{"formula": "hydroxylated wurtzite ZnO(0001), with 5.6 bridging OH per nm²", "case": "C atom (in C4H12InN2; bonded to 3 H and N; C-N 1.44 Å; one of 2 alike) of the adsorbed product of the step O-H* + In(NMe2)3 → O-In(NMe2)2* + HNMe2, coverage 0.92 per nm²", "xc": "PBEsol ΔSCF on r²SCAN+rVV10 geometries", "remark": "its lab check passed, but had no case like this; the slab has an unscreened polarization field; the slab's own field lowers the top's lines by roughly 0.2 eV against the substrate's; the product may have lower forms", "core-level C 1s binding energy (from the vacuum level of the adsorbate-free surface, calibrated to one measured line) [eV]": 288.54}
{"formula": "(101) face of alpha-cristobalite SiO2 carrying 4.9 hydroxyls per square nanometre as single silanols", "case": "C atom (in C6H16HfN2O; bonded to 3 H and N; one of 2 alike) of the adsorbed product of the step O-Hf(NEtMe)3* + O → O-HfO(NEtMe)2* + NEtMe (earlier: Hf(NEtMe)4 binds at O-H and loses NEtMe as HNEtMe), adsorbed at a surface density of 0.61 × 10¹⁴ per cm²", "xc": "PBEsol ΔSCF on r²SCAN+rVV10 geometries", "remark": "its lab check passed, but had no case like this; the product may have lower forms", "core-level C 1s binding energy (from the vacuum level of the adsorbate-free surface, calibrated to one measured line) [eV]": 291.34}
{"formula": "β-Si3N4 (0001) surface without adsorbates", "case": "C atom (in C2F3; bonded to 2 F and C, and to Si of the surface) of reacted hexafluorobutadiene (split into C2F3 (on N and Si), C2F2 (on N and Si) and F (on Si)), adsorbed at a surface density of 0.67 × 10¹⁴ per cm²", "xc": "HSE06 ΔSCF on r²SCAN+rVV10 geometries", "remark": "its lab check passed, but had no case like this; the surface is metastable, as it has a lower form; other products may be lower; less sure, as electrons probably drifted into a level that the hole pulls down", "core-level C 1s binding energy (from the vacuum level of the adsorbate-free surface, calibrated to one measured line) [eV]": 294.84}
{"formula": "bare (111)-oriented iridium surface", "case": "C atom (in C7H9Ru; bonded to 3 C and Ru) of the adsorbed product of the step Ru(EtCp)2 → Ru(EtCp)* + EtCp*, adsorbed at a surface density of 0.98 × 10¹⁴ per cm²", "xc": "PBEsol ΔSCF on r²SCAN+rVV10 geometries", "remark": "its lab check passed, but had no case like this; the product may have lower forms", "core-level C 1s binding energy (from the Fermi level, calibrated to one measured line) [eV]": 284.58}
{"formula": "bare (110)-oriented tantalum surface", "case": "C atom (in C2H5; bonded to 3 H and C, and to Ta of the surface) of reacted GaEt3 (split into C2H5Ga (on Ta), C2H5 (on Ta), C2H4 (on Ta) and H (on Ta)), adsorbed at a surface density of 0.81 × 10¹⁴ per cm²", "xc": "RPBE ΔSCF on r²SCAN+rVV10 geometries", "remark": "its lab check passed, but had no case like this; other products may be lower", "core-level C 1s binding energy (from the Fermi level, calibrated to one measured line) [eV]": 285.22}
{"formula": "am-Al2O3 with a surface F concentration of 7.2 at./nm²", "case": "C atom (bonded to H, 2 C and Mg; C-C 1.42 Å, C-Mg 2.36 Å; one of 5 alike) of intact adsorbed MgCp2, adsorbed at a surface density of 0.90 × 10¹⁴ per cm²", "xc": "r²SCAN ΔSCF on r²SCAN+rVV10 geometries", "remark": "its lab check passed, but had no case like this; one small patch, and a learned potential made the glass; the surface is metastable, as it has a lower form; partly dissociated, with a bond stretched by over 18%; a bond of the surface opens", "core-level C 1s binding energy (from the vacuum level of the adsorbate-free surface, calibrated to one measured line) [eV]": 290.21}
{"formula": "bare W(110)", "case": "C atom (in C2H5N; bonded to 3 H and N) of the adsorbed product of the step NMe2* → MeN=CH2* + H* (earlier: NMe2 is adsorbed alone), coverage 0.88 per nm²", "xc": "PBEsol ΔSCF on r²SCAN+rVV10 geometries", "remark": "its lab check passed, but had no case like this; the product may have lower forms", "core-level C 1s binding energy (from the Fermi level, calibrated to one measured line) [eV]": 285.39}
{"formula": "Si0.5Ge0.5(100)-(2×1) slab whose dimer atoms each carry one H", "case": "C atom (in CH3; bonded to 3 H, and to Si of the surface) of reacted ZnMe2 (split into CH3Zn (on Ge) and CH3 (on Si)), adsorbed at a surface density of 0.82 × 10¹⁴ per cm²", "xc": "PBEsol ΔSCF on r²SCAN+rVV10 geometries", "remark": "its lab check passed, but had no case like this; one random arrangement of the alloy; other products may be lower", "core-level C 1s binding energy (from the vacuum level of the adsorbate-free surface, calibrated to one measured line) [eV]": 288.94}
{"formula": "hydroxylated monoclinic HfO2(-111) surface (2.3 terminal OH/nm², 2.3 bridging OH/nm²)", "case": "C atom (in C12H30N4W; bonded to 3 H and N; C-N 1.47 Å; one of 3 alike) of reacted W(NtBu)2(NMe2)2 (turned into C12H31N4OW (with OH from the slab, on Hf and O)), adsorbed at a surface density of 0.57 × 10¹⁴ per cm²", "xc": "HSE06 ΔSCF on r²SCAN+rVV10 geometries", "remark": "its lab check passed, but had no case like this; other products may be lower", "core-level C 1s binding energy (from the vacuum level of the adsorbate-free surface, calibrated to one measured line) [eV]": 290.20}
{"formula": "clean TiN(100) surface", "case": "C atom (in CO; bonded to O, and to Ti of the surface) of the adsorbed product of the step W(CO)6 → W(CO)5* + CO*, adsorbed at a surface density of 0.86 × 10¹⁴ per cm²", "xc": "PBEsol ΔSCF on r²SCAN+rVV10 geometries", "remark": "its lab check passed, but had no case like this; the program warned about the relaxation's electronic state; the product may have lower forms", "core-level C 1s binding energy (from the Fermi level, calibrated to one measured line) [eV]": 285.95}
{"formula": "Ru(0001) with a quarter monolayer of atomic oxygen adsorbed at hcp hollows in a (2×2) arrangement", "case": "C atom (in C4H11NSi; bonded to 2 H, N and C; one of 2 alike) of reacted SiH3(NEt2) (split into C4H11NSi (on O and Ru) and 2 × H (on Ru)), adsorbed at a surface density of 0.99 × 10¹⁴ per cm²", "xc": "r²SCAN ΔSCF on r²SCAN+rVV10 geometries", "remark": "its lab check passed, but had no case like this; other products may be lower", "core-level C 1s binding energy (from the Fermi level, calibrated to one measured line) [eV]": 285.33}
{"formula": "clean GaAs(110) surface", "case": "C atom (bonded to 3 H and N; C-N 1.47 Å; one of 2 alike) of intact adsorbed Sn(NMe2)4, adsorbed at a surface density of 0.74 × 10¹⁴ per cm²", "xc": "r²SCAN ΔSCF on r²SCAN+rVV10 geometries", "remark": "its lab check passed, but had no case like this; partly dissociated, with a bond stretched by over 18%", "core-level C 1s binding energy (from the vacuum level of the adsorbate-free surface, calibrated to one measured line) [eV]": 290.10}